Simulation summary

Crystal  Symmetry  Case  Functional  Remark  Result
yttrium cobalt phosphide YCo$_{2}$P$_{2}$  I4/mmm  -  r2SCAN  -  enthalpy of formation -1.05 eV/atom
aluminum selenide AlSe$_{2}$  P1  same cell size and shape as GaSe$_{2}$  PBEsol  doubtful: this method may have relaxed the cell to another structure than the given one  shear modulus (VRH average) 18.53 GPa; isotropic Young's modulus in the Voigt–Reuss–Hill (VRH) scheme 45.00 GPa